DFT results

GGA-PBEsol predicts that Rb2PtI6 in Fm-3m (+1.5% biaxial strain in the (001) plane) has an energy relative to the unstrained cell of 0.707 meV/atom and a mean in-plane stress, positive in tension of 0.187 GPa. r²SCAN predicts that HgCdAsBr in #160 (-1.2% uniaxial deformation along [0001]) has an energy relative to the unstrained cell of 0.656 meV/atom and a uniaxial stress, positive in tension of -0.549 GPa. GGA-PBE predicts that NaO in P-62m (-1.6% biaxial strain in the (11-20) plane) has an energy relative to the unstrained cell of 2.550 meV/atom and a mean in-plane stress, positive in tension of -1.794 GPa. PBE+D3(BJ) predicts that 2H-tin(IV) sulfide in #164 (+2% uniaxial deformation along [1$\bar{1}$00], cell otherwise fixed) has an energy relative to the unstrained cell of 3.294 meV/atom and a uniaxial stress, positive in tension of 2.383 GPa.